CH3O adsorbed on the (111) face of iridium with an existing adlayer of 1.9 EtCp/nm², in-plane cell area 1.61 nm² by RPBE//rev-vdW-DF2 (remark: the same calculation in rev-vdW-DF2 missed its lab check on clean surfaces; the clean surface's cell may differ in width) => change in adsorption energy from the clean surface (positive if weaker) 0.24 eV
CH3CH(CH3)OH(ads) on Rh(111) at a preadsorbed hfac coverage of 1.3 nm⁻², 1.57 nm² cell, hfac: hexafluoroacetylacetonate by optB88-vdW//rev-vdW-DF2 (remark: the same calculation in rev-vdW-DF2 missed its lab check on clean surfaces; the clean surface's cell may differ in width) => change in adsorption energy from the clean surface (positive if weaker) -0.57 eV